Ti2V2NiZn (#119) was studied in DFT (r2SCAN) (remark: doubtful: the cell and its end members may not have kept one structure), where its energy of mixing ΔE_mix (reference states: Ti4NiZn and V4NiZn, both in space group P4/mmm) equals 88.19 meV per atom.

TiV3NiZn (#139) was studied in HSEsol (remark: doubtful: the cell and its end members may not have kept one structure), where its energy of mixing ΔE_mix (reference states: Ti4NiZn and V4NiZn, both in space group P4/mmm) equals 62.31 meV per atom.